First-principles data

amorphous InGaZnO4 quenched at 3 K/ps, O atom (bonded to 1 In, 2 Ga and 1 Zn; 2.74 Å from the defect) at an O vacancy holding two H (charge 0; as two H on metals; the missing O was bonded to 1 In, 1 Ga and 2 Zn; nearest metals Ga at 1.9 Å, Zn at 2.2 Å, In at 2.4 Å, Zn at 2.5 Å and Ga at 3.5 Å); HSE06 on r2SCAN geometries (remark: such values missed their lab check; a learned potential made the glass); ¹⁷O QCC (C_Q) -4.24 MHz